Simulation summary

Cl8 In1 K2 Tl1 (I4̄), 3 GPa; DFT (r2SCAN); V/N: 26.6 A^3/atom
As2 La1 Ni2 (P3̄m1); hybrid DFT (HSE06); V/N: 18.7 A^3/atom
Hf2VPt (Fm-3m); r2SCAN+D3(BJ); V/N: 17.5 A^3/atom
Br3 Cl3 N2 Y4 (Cm); PET-OMAD-S (machine-learned potential); V/N: 24.2 A^3/atom
Ba2 Br6 K1 Na1 (R3), +1.5% (0001) biaxial strain; r2SCAN+SOC; V/N: 39.8 A^3/atom
Ge2 S2 Se1 Sn1 (P3m1); DFT (r2SCAN) (remark: doubtful: it relaxed to a cell whose proportions differ from the given one's by over 8%); V/N: 23.8 A^3/atom
Nb1 Zn1 (P4/mmm); WC; V/N: 15.4 A^3/atom
Al1 Ga1 P2 (R3m); DFT-PBEsol; V/N: 20.3 A^3/atom